DFT results

| compound | system | method | remark | result |
|---|---|---|---|---|
| B2 MgPd | - | WC | doubtful: it includes the strain energy of another functional's geometry | E$_{f}$ -0.71 eV/atom |
| 1H-AlCaSi | (11$\bar{2}$0)-oriented surface, slab thickness = 4.2 Å | PBE+D3 | doubtful: it includes the strain energy of another functional's geometry | surface energy γ 1.19 J m-2 |